Computed values

Within r2SCAN+rVV10, Ag5As43Se52 glass (remark: a learned potential made the glass) is found to have a density of 4.687 g/cm^3, a Young's modulus E of 18.4 GPa, an average coordination number of 2.66, a bond length averaged over all bonds of 2.473 angstrom and an energy of formation from the elements of -0.0155 eV atom⁻¹.
B24Fe56Si20 glass was studied in r2SCAN (remark: a learned potential made the glass), where its density equals 6.415 g/cm^3, its average coordination number equals 11.3, its bond length averaged over all bonds equals 2.409 angstrom and its energy of formation from the elements equals -0.0285 eV atom⁻¹.
Ge44Te56 glass was studied in r2SCAN+rVV10 (remark: a learned potential made the glass), where its density equals 5.463 g/cm^3, its Young's modulus E equals 26.4 GPa, its average coordination number equals 2.93, its bond length averaged over all bonds equals 2.708 angstrom and its energy of formation from the elements equals 0.0590 eV atom⁻¹.
Ge34Se17Te49 glass was studied in r2SCAN+rVV10 (remark: a learned potential made the glass), where its density equals 5.108 g/cm^3, its Young's modulus E equals 21.2 GPa, its average coordination number equals 2.68, its bond length averaged over all bonds equals 2.588 angstrom and its energy of formation from the elements equals -0.00472 eV atom⁻¹.
non-crystalline Hf15Ni69Zr16 was studied in r2SCAN (remark: a learned potential made the glass), where its density equals 9.858 g/cm^3, its bond length averaged over all bonds equals 2.673 angstrom and its energy of formation from the elements equals -0.345 eV atom⁻¹.
Within r2SCAN+rVV10, amorphous Si77B23 oxynitride with 45% N (remark: a learned potential made the glass) is found to have a density of 2.543 g/cm^3, a Young's modulus E of 127 GPa, an average cation coordination number of 3.76, a bond length averaged over all bonds of 1.634 angstrom and an energy of formation from the elements of -1.93 eV atom⁻¹.
ZnO-In2O3-MgO glass (33.9 mol% MgO and 17 mol% In2O3, balance ZnO) was studied in r2SCAN+rVV10 (remark: a learned potential made the glass), where its density equals 5.376 g/cm^3, its Young's modulus E equals 104 GPa, its average cation coordination number equals 4.66, its bond length averaged over all bonds equals 2.048 angstrom and its energy of formation from the elements equals -1.95 eV atom⁻¹.
amorphous Al75Si25 oxide was studied in r2SCAN+rVV10 (remark: a learned potential made the glass), where its density equals 3.009 g/cm^3, its Young's modulus E equals 141 GPa, its average cation coordination number equals 4.47, its bond length averaged over all bonds equals 1.774 angstrom and its energy of formation from the elements equals -3.13 eV atom⁻¹.
Within r2SCAN+rVV10, Hf0.46Al0.32Si0.22OxNy glass (N/(N+O) = 0.23) (remark: a learned potential made the glass) is found to have a density of 6.407 g/cm^3, a Young's modulus E of 150 GPa, an average cation coordination number of 5.08, a bond length averaged over all bonds of 1.965 angstrom and an energy of formation from the elements of -2.89 eV atom⁻¹.
non-crystalline Mo40W34Zr26 was studied in r2SCAN (remark: a learned potential made the glass), where its density equals 11.50 g/cm^3, its average coordination number equals 12.8, its bond length averaged over all bonds equals 2.970 angstrom and its energy of formation from the elements equals 0.270 eV atom⁻¹.
Within r2SCAN+rVV10, amorphous Si92B8 oxynitride with 55% N (remark: a learned potential made the glass) is found to have a density of 2.641 g/cm^3, a Young's modulus E of 153 GPa, an average cation coordination number of 3.91, a bond length averaged over all bonds of 1.680 angstrom and an energy of formation from the elements of -1.78 eV atom⁻¹.
Within r2SCAN+rVV10, In0.5Zn0.35Ga0.15O1.325 glass (remark: a learned potential made the glass) is found to have a density of 6.315 g/cm^3, a Young's modulus E of 102 GPa, an average cation coordination number of 4.98, a bond length averaged over all bonds of 2.073 angstrom and an energy of formation from the elements of -1.74 eV atom⁻¹.
Within r2SCAN+rVV10, As28Ge21Se22Te29 glass (remark: a learned potential made the glass) is found to have a density of 4.918 g/cm^3, a Young's modulus E of 20.4 GPa, an average coordination number of 2.70, a bond length averaged over all bonds of 2.525 angstrom and an energy of formation from the elements of 0.00140 eV atom⁻¹.
amorphous Al60Hf40 oxide was studied in r2SCAN+rVV10 (remark: a learned potential made the glass), where its density equals 6.220 g/cm^3, its Young's modulus E equals 161 GPa, its average cation coordination number equals 5.38, its bond length averaged over all bonds equals 1.955 angstrom and its energy of formation from the elements equals -3.44 eV atom⁻¹.
amorphous Ge41Te50Se9 was studied in r2SCAN+rVV10 (remark: a learned potential made the glass), where its density equals 5.338 g/cm^3, its Young's modulus E equals 25.5 GPa, its average coordination number equals 2.83, its bond length averaged over all bonds equals 2.654 angstrom and its energy of formation from the elements equals 0.0212 eV atom⁻¹.
amorphous Ge28Se49Te23 was studied in r2SCAN+rVV10 (remark: a learned potential made the glass), where its density equals 4.578 g/cm^3, its Young's modulus E equals 16.5 GPa, its average coordination number equals 2.58, its bond length averaged over all bonds equals 2.465 angstrom and its energy of formation from the elements equals -0.116 eV atom⁻¹.
Within r2SCAN+rVV10, amorphous Zr53La47 oxide (remark: a learned potential made the glass) is found to have a density of 5.761 g/cm^3, a Young's modulus E of 97.6 GPa, an average cation coordination number of 6.45, a bond length averaged over all bonds of 2.297 angstrom and an energy of formation from the elements of -3.72 eV atom⁻¹.
Within r2SCAN+rVV10, amorphous In82Zn13Si5 oxide (remark: a learned potential made the glass) is found to have a density of 6.573 g/cm^3, a Young's modulus E of 108 GPa, an average cation coordination number of 5.41, a bond length averaged over all bonds of 2.128 angstrom and an energy of formation from the elements of -1.83 eV atom⁻¹.
Within r2SCAN, non-crystalline Al27Nb18Ti55 (remark: a learned potential made the glass) is found to have a density of 4.895 g/cm^3, an average coordination number of 12.2, a bond length averaged over all bonds of 2.888 angstrom and an energy of formation from the elements of -0.0971 eV atom⁻¹.
Within r2SCAN, non-crystalline B19Fe72Ta9 (remark: a learned potential made the glass) is found to have a density of 8.719 g/cm^3, an average coordination number of 12.2, a bond length averaged over all bonds of 2.512 angstrom and an energy of formation from the elements of 0.0293 eV atom⁻¹.
Within r2SCAN+rVV10, amorphous Ti69Hf23Zr8 oxide (remark: a learned potential made the glass) is found to have a density of 5.512 g/cm^3, a Young's modulus E of 138 GPa, an average cation coordination number of 6.01, a bond length averaged over all bonds of 2.008 angstrom and an energy of formation from the elements of -3.43 eV atom⁻¹.
SnO2-In2O3-WO3-ZnO glass (20 mol% WO3, 11.1 mol% In2O3 and 11.1 mol% ZnO, balance SnO2) was studied in r2SCAN+rVV10 (remark: a learned potential made the glass), where its density equals 6.552 g/cm^3, its Young's modulus E equals 91.3 GPa, its average cation coordination number equals 5.54, its bond length averaged over all bonds equals 2.040 angstrom and its energy of formation from the elements equals -1.84 eV atom⁻¹.
non-crystalline B15Fe67P18 was studied in r2SCAN (remark: a learned potential made the glass), where its density equals 6.866 g/cm^3, its average coordination number equals 11.6, its bond length averaged over all bonds equals 2.459 angstrom and its energy of formation from the elements equals -0.104 eV atom⁻¹.
amorphous Hf53Si40Zr7 oxide was studied in r2SCAN+rVV10 (remark: a learned potential made the glass), where its density equals 6.309 g/cm^3, its Young's modulus E equals 118 GPa, its average cation coordination number equals 5.38, its bond length averaged over all bonds equals 1.963 angstrom and its energy of formation from the elements equals -3.38 eV atom⁻¹.
SrO-Al2O3-HfO2 glass (22.9 mol% HfO2 and 20.5 mol% Al2O3, balance SrO) was studied in r2SCAN+rVV10 (remark: a learned potential made the glass), where its density equals 5.019 g/cm^3, its Young's modulus E equals 78.0 GPa, its average cation coordination number equals 5.50, its bond length averaged over all bonds equals 2.273 angstrom and its energy of formation from the elements equals -3.33 eV atom⁻¹.
Hf0.61Zr0.39O2 glass was studied in r2SCAN+rVV10 (remark: a learned potential made the glass), where its density equals 7.890 g/cm^3, its Young's modulus E equals 145 GPa, its average cation coordination number equals 6.42, its bond length averaged over all bonds equals 2.113 angstrom and its energy of formation from the elements equals -3.70 eV atom⁻¹.
Within r2SCAN+rVV10, SiO2-Ta2O5-ZrO2-La2O3 glass (31.8 mol% ZrO2, 17.9 mol% Ta2O5 and 14.6 mol% La2O3, balance SiO2) (remark: a learned potential made the glass) is found to have a density of 5.585 g/cm^3, a Young's modulus E of 83.0 GPa, an average cation coordination number of 5.76, a bond length averaged over all bonds of 2.104 angstrom and an energy of formation from the elements of -3.32 eV atom⁻¹.
Ge22Sb7Se43Te28 glass was studied in r2SCAN+rVV10 (remark: a learned potential made the glass), where its density equals 4.865 g/cm^3, its Young's modulus E equals 18.7 GPa, its average coordination number equals 2.55, its bond length averaged over all bonds equals 2.528 angstrom and its energy of formation from the elements equals -0.100 eV atom⁻¹.
Within r2SCAN+rVV10, amorphous Ge36Si14Se50 (remark: a learned potential made the glass) is found to have a density of 4.288 g/cm^3, a Young's modulus E of 28.3 GPa, an average coordination number of 3.00, a bond length averaged over all bonds of 2.441 angstrom and an energy of formation from the elements of -0.173 eV atom⁻¹.
Within r2SCAN+rVV10, As26Ga6Ge37S31 glass (remark: a learned potential made the glass) is found to have a density of 4.208 g/cm^3, a Young's modulus E of 44.6 GPa, an average coordination number of 3.19, a bond length averaged over all bonds of 2.403 angstrom and an energy of formation from the elements of -0.121 eV atom⁻¹.
Within r2SCAN+rVV10, Al2O3-TiO2-SiO2-HfO2 glass (27.2 mol% SiO2, 26 mol% HfO2 and 18.3 mol% Al2O3, balance TiO2) (remark: a learned potential made the glass) is found to have a density of 4.537 g/cm^3, a Young's modulus E of 106 GPa, an average cation coordination number of 4.92, a bond length averaged over all bonds of 1.882 angstrom and an energy of formation from the elements of -3.27 eV atom⁻¹.
Within r2SCAN+rVV10, amorphous As12Ge8Se80 (remark: a learned potential made the glass) is found to have a density of 4.266 g/cm^3, a Young's modulus E of 13.6 GPa, an average coordination number of 2.28, a bond length averaged over all bonds of 2.388 angstrom and an energy of formation from the elements of -0.0168 eV atom⁻¹.